Calculated properties

We ran r2SCAN on a (102)-oriented ZrCuSiAs surface in P4/nmm and found that its WF is 4.18 eV.

When a (31-2)-oriented eta2-CuAl surface is calculated with r2SCAN, the WF is 4.36 eV.

When the (131) surface of YCoSi2 in Cmcm (no spin) is calculated with r2SCAN, the WF is 4.04 eV.

We ran r2SCAN on a (100)-oriented NdAu2Al2 surface in P4/nmm and found that its WF is 4.16 eV.

We ran r2SCAN on a (113)-oriented ThCuAs2 surface in P4/nmm and found that its WF is 3.98 eV.

We ran r2SCAN on a (114)-oriented Mn4FeCo3 surface in Immm and found that its WF is 4.66 eV.

We ran r2SCAN on a (001)-oriented SrMg5Si2 surface in Immm and found that its WF is 3.29 eV.

We ran r²SCAN+rVV10 on a (10-10)-oriented Zr3Ti2CuBi3 surface in P6_3/mcm and found that its WF is 4.23 eV.

We ran r2SCAN on a (112)-oriented CaCu6Ge2 surface in P4/mmm and found that its WF is 4.41 eV.

We ran r2SCAN on a (110)-oriented TiCuGeAs surface in P4/nmm and found that its WF is 4.47 eV.

When a (221)-oriented L12 Cu3Au surface in Pm-3m is calculated with r2SCAN, the WF is 4.70 eV.

We ran r2SCAN on the (331) surface of Heusler Cu2HfAl in Fm-3m and found that its WF is 4.07 eV.

When a (201)-oriented MnNi3Ge2 surface in P2_1/m is calculated with r2SCAN, the WF is 4.66 eV.

When a (061)-oriented LaMnSi2 surface in Cmcm is calculated with r2SCAN, the WF is 3.56 eV.

When a (11-26)-oriented Ti3N2 surface in R-3c is calculated with r2SCAN, the WF is 3.20 eV.

We ran r2SCAN on a (100)-oriented bcc V surface and found that its WF is 3.73 eV. As measured, V (Im-3m) has a work function of 4.11 eV (approximate, photoelectric threshold).

We ran r2SCAN on the (001) surface of TbCr2Si2C in P4/mmm and found that its WF is 2.82 eV.

When a (11-20)-oriented Cu2Al3 surface in P-3m1 is calculated with r2SCAN, the WF is 4.56 eV.

We ran r2SCAN on a (111)-oriented ZrCuGe2 surface in P4/nmm and found that its WF is 4.39 eV.

When a (012)-oriented YTaN2 surface in Pnma is calculated with r2SCAN, the WF is 2.77 eV.

When a (510)-oriented Ti5N2 surface in C2/c is calculated with r2SCAN, the WF is 4.12 eV.

We ran r2SCAN on a (001)-oriented Y2Ga7 surface in C2/m and found that its WF is 4.72 eV.

We ran r2SCAN on a (11-20)-oriented C14 VBe2 surface and found that its WF is 4.89 eV.

When a (100)-oriented V-phase Sc2AlSi2 surface is calculated with r2SCAN, the WF is 4.26 eV.